DFT results

Crystal	Symmetry	Case	Method	Result
Al$_3$Cu$_3$MoW	Pmm2	-	DFT (PBE)	longest distance from Al to its first shell of neighbours 2.838 Å
AlB$_7$N$_8$	Imm2	pressure: 4 GPa	PBE+D3(BJ)	longest distance from Al to its first shell of neighbours 1.634 Å; change in volume -8.681 %
Ga4AlAs5	Cm	-1% uniaxial strain along [010]	DFT (PBE)	longest distance from Al to its first shell of neighbours 2.484 Å; mean transverse strain 0.222 %
Al$_5$InSb$_6$	C222	-	DFT (PBEsol)	longest distance from Al to its first shell of neighbours 2.685 Å
Al$_3$In$_2$As$_5$	C2	under biaxial strain of -2% in the (001) plane	DFT (PBE)	longest distance from Al to its first shell of neighbours 2.480 Å; strain normal to the (001) plane 1.616 %
AlGa$_3$P$_4$	Amm2	under biaxial strain of -2% in the (001) plane	DFT (PBE)	longest distance from Al to its first shell of neighbours 2.364 Å; strain normal to the (001) plane 1.742 %
Al8Se5S3	Pm	+0.8% biaxial strain in the (001) plane	PBE+D3(BJ)	longest distance from Al to its first shell of neighbours 2.567 Å; strain normal to the (001) plane -0.415 %
Al$_2$GaInSb$_4$	Pm	-1.5% axial strain in the [001] direction	DFT (PBEsol)	longest distance from Al to its first shell of neighbours 2.699 Å; mean transverse strain 0.413 %
Al$_{11}$NiTa$_4$	C222	under biaxial strain of +1% in the (001) plane	DFT (LDA)	longest distance from Al to its first shell of neighbours 2.914 Å; strain normal to the (001) plane -0.300 %
AlCo$_2$IrTi$_2$	Amm2	under biaxial strain of +0.75% in the (100) plane	DFT (PBEsol)	longest distance from Al to its first shell of neighbours 2.789 Å; strain normal to the (100) plane -0.850 %
AlGaIn2Sb4	Fmm2, no. 42	+1.5% (001) biaxial strain	DFT (PBE)	longest distance from Al to its first shell of neighbours 2.736 Å; strain normal to the (001) plane -1.506 %
Fe2AlB2	Cmmm	-0.8% biaxial strain in the (001) plane	DFT (PBE)	longest distance from Al to its first shell of neighbours 2.252 Å; strain normal to the (001) plane 0.682 %
LiCaAlP2	Pmmm	-1.5% biaxial strain in the (001) plane	DFT (PBE)	longest distance from Al to its first shell of neighbours 2.449 Å; strain normal to the (001) plane 3.029 %
GaAlCs$_2$S$_4$	C2	under biaxial strain of -2.4% in the (001) plane	DFT (r2SCAN)	longest distance from Al to its first shell of neighbours 2.257 Å; strain normal to the (001) plane 0.907 %
InAlPAs	Pmm2	at 2 GPa	DFT (PBE)	longest distance from Al to its first shell of neighbours 2.460 Å; change in volume -2.897 %
Bi2Al4O9	Pbam	+2% biaxial strain in the (001) plane	DFT (PBEsol)	longest distance from Al to its first shell of neighbours 1.981 Å; strain normal to the (001) plane -0.928 %
AlNi$_3$Fe$_3$Sb	Amm2	under biaxial strain of +1.5% in the (001) plane	DFT (PBEsol)	longest distance from Al to its first shell of neighbours 2.636 Å; strain normal to the (001) plane -1.202 %
AlGa$_3$As$_4$	Amm2	pressure: 4 GPa	DFT (PBE)	longest distance from Al to its first shell of neighbours 2.439 Å; change in volume -5.349 %
AlGaIn2N4	Cm, no. 8	+1% (001) biaxial strain	DFT (PBE)	longest distance from Al to its first shell of neighbours 1.999 Å; strain normal to the (001) plane -0.801 %
Al$_2$Co$_2$Ti$_3$	C2/m	under biaxial strain of +1.5% in the (001) plane	DFT (PBEsol)	longest distance from Al to its first shell of neighbours 3.254 Å; strain normal to the (001) plane -1.653 %
NiPtCoAl	Pmmm	+2% axial strain in the [001] direction	DFT (PBEsol)	longest distance from Al to its first shell of neighbours 2.628 Å; mean transverse strain -0.703 %
aluminum tantalate	C2/c	under biaxial strain of +2.25% in the (001) plane	DFT (PBEsol)	longest distance from Al to its first shell of neighbours 1.815 Å; strain normal to the (001) plane -2.555 %
Al$_8$P$_3$As$_5$	Pm	-2.4% axial strain in the [001] direction	DFT (PBEsol)	longest distance from Al to its first shell of neighbours 2.452 Å; mean transverse strain 0.560 %
Al$_4$PAs$_2$Sb	Pmm2	-0.5% axial strain in the [001] direction	DFT (PBEsol)	longest distance from Al to its first shell of neighbours 2.610 Å; mean transverse strain 0.169 %
AlFeMnSb	P2$_1$	+1.5% axial strain in the [001] direction	DFT (PBE)	longest distance from Al to its first shell of neighbours 3.148 Å; mean transverse strain -0.337 %
Al$_5$GaP$_2$Sb$_4$	Cm	+1.5% axial strain in the [010] direction	DFT (PBEsol)	longest distance from Al to its first shell of neighbours 2.679 Å; mean transverse strain -0.384 %
AlB2N3	Cm	at 3 GPa	rev-vdW-DF2	longest distance from Al to its first shell of neighbours 1.953 Å; change in volume -1.857 %
Al$_3$Zr$_3$Y$_2$	Amm2	under biaxial strain of +2% in the (010) plane	DFT (PBE)	longest distance from Al to its first shell of neighbours 3.440 Å; strain normal to the (010) plane -2.357 %
AlMn$_2$Sb	P2$_1$	-1% axial strain in the [001] direction	DFT (PBE)	longest distance from Al to its first shell of neighbours 3.148 Å; mean transverse strain 0.270 %
Al$_8$CuRh$_2$Co	Cmmm	-	DFT (PBE)	longest distance from Al to its first shell of neighbours 3.031 Å
Al$_4$Ni$_3$	C2/m	-0.5% axial strain in the [010] direction	DFT (PBEsol)	longest distance from Al to its first shell of neighbours 2.486 Å
AlGa$_2$InO$_6$	Cm	under biaxial strain of +0.8% in the (001) plane	DFT (PBE)	longest distance from Al to its first shell of neighbours 1.851 Å; strain normal to the (001) plane -0.574 %